Computed values

When Va_Mo× (site 3 of 4) in W2Mo7Pt3 [Pm, No. 6] (calculated in a cell of 24 atoms) is calculated with HSE06, the density of states within about 0.4 eV of the Fermi level is 0.671 states/eV per atom.
We ran OFR2 on C15 TaV2 and found that its density of states within about 0.4 eV of the Fermi level is 1.424 states/eV per atom.
We ran rev-vdW-DF2 on ordered CuS0.5Te0.5 [P4mm, No. 99] and found that its density of states within about 0.4 eV of the Fermi level is 0.610 states/eV per atom.
We ran r2SCAN+SOC on B_C in Hf2Ru6C [Fm-3m, No. 225] (1/4 substitution) and found that its density of states within about 0.4 eV of the Fermi level is 0.954 states/eV per atom.
We ran HSEsol on Ti_Pd in palladium (1/27 substitution) and found that its density of states within about 0.4 eV of the Fermi level is 1.087 states/eV per atom.
When S_P in SrYPt2P2 [P-3m1, No. 164] (1/8 substitution) is calculated with r2SCAN+SOC, the density of states within about 0.4 eV of the Fermi level is 0.266 states/eV per atom.
We ran r2SCAN+D4 on ordered Mg0.5Cd1.5Cu3Ga [P3m1, No. 156] and found that its density of states within about 0.4 eV of the Fermi level is 0.195 states/eV per atom.
When Mn_Si in Co2ZrSi2 [I4/mmm, No. 139] (1/10 substitution) is calculated with r2SCAN, the density of states within about 0.4 eV of the Fermi level is 0.534 states/eV per atom, the spin polarisation near the Fermi level is 5.85 %, the net spin moment of the cell is 3.836 μB and the largest spin moment on one atom is 3.058 μB.
When NbMoS2Se2 [P3m1] is calculated with rev-vdW-DF2, the density of states within about 0.4 eV of the Fermi level is 0.408 states/eV per atom.
We ran r2SCAN+rVV10 on V substituting for Ti in TiNbCo5Al [P4/mmm] (1 in 4) and found that its density of states within about 0.4 eV of the Fermi level is 0.512 states/eV per atom, its spin polarisation near the Fermi level is -3.17 %, its net spin moment of the cell is 4.16 μB and its largest spin moment on one atom is 1.269 μB.
We ran r2SCAN on Va_Hf× (site 3 of 3) in Hf3Zr2TaN6 [P3m1, No. 156] (calculated in a cell of 48 atoms) and found that its density of states within about 0.4 eV of the Fermi level is 0.236 states/eV per atom.
When HfZrAg [I4mm, No. 107] is calculated with HSEsol, the density of states within about 0.4 eV of the Fermi level is 0.369 states/eV per atom.
We ran LDA on Sc2IrCrO8 [Cmmm, No. 65] and found that its density of states within about 0.4 eV of the Fermi level is 0.514 states/eV per atom, its spin polarisation near the Fermi level is 18.92 % and its largest spin moment on one atom is 1.351 μB.
We ran r2SCAN+SOC on Ge substituting for C (next to 6 Zr) in HfZr3Al2C2 [P3m1] (1 in 8) and found that its density of states within about 0.4 eV of the Fermi level is 0.365 states/eV per atom.
We ran HSE06 on Al_Ni (next to 1 Co, 1 Ge, 7 Ni and 4 Si) in CoNi7Si2Ge2 [Pm, No. 6] (1/14 substitution) and found that its density of states within about 0.4 eV of the Fermi level is 0.285 states/eV per atom.
We ran vdW-DF-cx on Sr2Ir2GaGe [P4mm, No. 99] and found that its density of states within about 0.4 eV of the Fermi level is 0.476 states/eV per atom.
When Va_Ti× (site 1 of 2) in Ti3CoS6 [R-3, No. 148] (calculated in a cell of 30 atoms) is calculated with PBEsol, the density of states within about 0.4 eV of the Fermi level is 0.464 states/eV per atom and the largest spin moment on one atom is 0.159 μB.
When Hf2TaS4Se2 [P-3m1, No. 164] is calculated with LDA, the density of states within about 0.4 eV of the Fermi level is 0.258 states/eV per atom.
We ran HSE06+D3(BJ) on Sb_S (site 4 of 5) in ordered SnS1.25Te0.75 [P3m1, No. 156] (1/15 substitution) and found that its density of states within about 0.4 eV of the Fermi level is 0.231 states/eV per atom.
We ran BEEF-vdW on Cu_Ni in MgTiNi4 [F-43m, No. 216] (1/16 substitution) and found that its density of states within about 0.4 eV of the Fermi level is 0.901 states/eV per atom.
When Sc9Al3O2 [P-3m1, No. 164] is calculated with LDA, the density of states within about 0.4 eV of the Fermi level is 0.858 states/eV per atom.
We ran HISS on Nb_Zr (14-fold site) in Zr3MoRh2 [P4/mmm, No. 123] (1/12 substitution) and found that its density of states within about 0.4 eV of the Fermi level is 0.437 states/eV per atom.
We ran r2SCAN on La_Rh× (6-fold site) in La3Rh7Au2 [C2/m, No. 12] (calculated in a cell of 36 atoms) and found that its density of states within about 0.4 eV of the Fermi level is 0.686 states/eV per atom.
When Hf8CN7 [P2/m, No. 10] is calculated with AM05, the density of states within about 0.4 eV of the Fermi level is 0.226 states/eV per atom.
We ran HSE03 on Pd20Te7 [R-3] and found that its density of states within about 0.4 eV of the Fermi level is 0.356 states/eV per atom.
When Ag substituting for Ni in Ir2CoNiAl4 [P4/mmm] (1 in 4) is calculated with PBEsol, the density of states within about 0.4 eV of the Fermi level is 0.405 states/eV per atom, the spin polarisation near the Fermi level is 4.59 %, the net spin moment of the cell is 1.629 μB and the largest spin moment on one atom is 0.447 μB.
We ran r2SCAN+rVV10 on Y substituting for Hf (6-fold site) in Hf3Ni4Si4 [Immm] (1 in 9) and found that its density of states within about 0.4 eV of the Fermi level is 0.375 states/eV per atom.
When Co_Pd (next to 6 Hg and 3 La) in LaPdHg [P31m, No. 157] (1/9 substitution) is calculated with PBEsol, the density of states within about 0.4 eV of the Fermi level is 0.716 states/eV per atom, the spin polarisation near the Fermi level is -3.26 %, the net spin moment of the cell is 0.334 μB and the largest spin moment on one atom is 0.393 μB.
When Sr6AgPt [R-3, No. 148] is calculated with SG4, the density of states within about 0.4 eV of the Fermi level is 0.772 states/eV per atom.
When Pt substituting for Pd (next to 12 Pd) in WPd4 [R-3m] (1 in 28) is calculated with PBEsol, the density of states within about 0.4 eV of the Fermi level is 1.107 states/eV per atom.
When Li5CaZn5Sn [Cm, No. 8] is calculated with PBEsol, the density of states within about 0.4 eV of the Fermi level is 0.361 states/eV per atom.
When Zr_Sc in ScB4 [P4/mbm, No. 127] (1/8 substitution) is calculated with r2SCAN+D3(BJ)-ATM, the density of states within about 0.4 eV of the Fermi level is 0.126 states/eV per atom.